Simulation summary

elementary step *AlI → *Al + *I on Mo(111) by r²SCAN+rVV10//rev-vdW-DF2 (remark: the same calculation in rev-vdW-DF2 missed its lab check; the saddle is mainly another motion than the bond's breaking) => forward activation barrier from the adsorbed reactant 0.03 eV, transition-state energy relative to the gas-phase reactant -4.43 eV
the reaction cyclo[CH2CH2CH2CHCH2CH2CHCH]* → cod* + H* on Ir(211), cod: 1,5-cyclooctadiene by r²SCAN+rVV10//rev-vdW-DF2 (remark: the same calculation in rev-vdW-DF2 missed its lab check) => forward activation barrier from the adsorbed reactant 0.18 eV
elementary step Nb(CO)2* + * → Nb(CO)* + CO* on Si-terminated NbSi2(10-12) by optB88-vdW//rev-vdW-DF2 (remark: the same calculation in rev-vdW-DF2 missed its lab check; the barrier may be too low, as DFT didn't follow the whole path) => forward activation barrier from the adsorbed reactant 0.64 eV
formation of AlH3* and N(CH3)3* from AlH3(N(CH3)3)* on the (0001)-oriented Ru surface by r²SCAN+rVV10//rev-vdW-DF2 (remark: the same calculation in rev-vdW-DF2 missed its lab check; it probably has a faster way to split) => forward activation barrier from the adsorbed reactant 1.58 eV, transition-state energy relative to the gas-phase reactant -3.18 eV
elementary step SiBrI* → SiBr* + I* over the silicon-terminated (021) facet of C49-phase TiSi2 (axis convention a < c < b) by rev-vdW-DF2 (remark: this method missed its lab check; the saddle has no imaginary mode on a rigid slab) => forward activation barrier from the adsorbed reactant 0.00 eV
Mo(NH2)I2(ad) → Mo(NH2)I(ad) + I(ad) on β-Mo2N(001) (Mo/N-terminated) by rev-vdW-DF2 (remark: this method missed its lab check; the program warned about an electronic state) => forward activation barrier from the adsorbed reactant 0.23 eV
dissociation of adsorbed cyclo[C(CH)CHCHCHCH] into cyclo[C(C)CHCHCHCH]* and H* on Rh(111) by optB88-vdW//rev-vdW-DF2 (remark: the same calculation in rev-vdW-DF2 missed its lab check) => forward activation barrier from the adsorbed reactant 0.65 eV
reaction Al(CH3CH(CH2)CH3)3* → Al(CH3CH(CH2)CH3)2* + CH3CH(CH2)CH3* on Al-terminated Al3Ti(110) by optB88-vdW//rev-vdW-DF2 (remark: the same calculation in rev-vdW-DF2 missed its lab check) => forward activation barrier from the adsorbed reactant 0.07 eV, transition-state energy relative to the gas-phase reactant -1.14 eV
the reaction Ta(NH3)Cl* → Ta(HCl)(NH2)* on N-terminated ε-TaN(10-11) by r²SCAN+rVV10//rev-vdW-DF2 (remark: the same calculation in rev-vdW-DF2 missed its lab check; only an estimate, as no saddle converged) => forward activation barrier from the adsorbed reactant 1.72 eV